Y3Zn4Te (R-3m); r2SCAN; volume: 22.3 A^3/atom
TlNaB2S6 (P1); r²SCAN+rVV10; maximum n⁷p²/(ρv) for Brillouin scattering: 2019.8 10⁻⁹ m² s/kg; dn_avg/dP: 56.19 10⁻³ per GPa; max. AOFM for longitudinal acoustic waves: 159.4 10⁻¹⁵ s³/kg
2H-NbLiSe2 (P6_3/mmc); r2SCAN (remark: without LO-TO splitting); highest Γ-point phonon frequency: 396 cm⁻¹
thallium hexachlorostannate (Tl2SnCl6) (Fm-3m); r²SCAN+rVV10; magnetic moment: 0.00 μB per atom
potassium palladium(II) chloride (K2PdCl4) (P4/mmm); r2SCAN; static dielectric constant κ: 4.7
TaTlBr5Cl3 (P1); r²SCAN+rVV10; mass density: 5.00 g cm⁻³; energy relative to competing phases: 37 meV/atom; cohesive energy: 3.24 eV/atom
WZnMg2N4 (Pmn2_1); r²SCAN, static, by perturbation theory; static Kurtz–Perry effective NLO coefficient dKP: 4.38 pm/V; maximum co-polarised NLO coefficient d in the static limit: 4.87 pm/V
Pt2Re2B (P6_3/mmc); r2SCAN; volume: 13.3 A^3/atom
TaSnS2 (P6_3/mmc); r2SCAN; width of the hyperbolic energy window: 0.69 eV; CIELAB chroma: 12; CIE L*: 71; color coordinate a*: 7; CIE 1976 colour parameter b*: 10; lowest plasma energy ħω_p over all polarisations: 2.27 eV
Na2BeF4 (Pnma); r²SCAN+rVV10; ΔHf: -3.27 eV/atom
ZrLuGe (P4/nmm); r2SCAN; mass density: 8.47 g cm⁻³; energy relative to competing phases: 20 meV/atom; cohesive energy: 5.40 eV/atom; total DOS at the Fermi energy: 0.51 per eV per atom
Cu2La2I (P-6m2); r²SCAN+rVV10; ΔHf: -0.68 eV/atom